Within rev-vdW-DF2, the reaction HCOOH* → HCOO* + H* on Mo(110) precovered with 4.5 N(CH3)2 per nm² (1.12 nm² cell) (remark: this method missed its lab check on clean surfaces' barriers; the barrier may be too high, as the path starts above the reactants' lowest state; the layer rearranges into a higher form than its reference, and a lower one may exist) is found to have a TS energy shift, covered minus clean surface, gas-referenced of 0.55 eV.